- Ta₂Te₃O₁₄ in No. 14: r2SCAN meta-GGA magnetic moment 0.00 μB per atom
- YClF₂ in No. 63: HSE06+D3 volume 19.4 Å³ per atom
- Y2(O2)3 in P-1: r2SCAN meta-GGA formation energy -2.26 eV per atom
- TaPd12 in Im-3: r2SCAN meta-GGA formation energy -0.13 eV per atom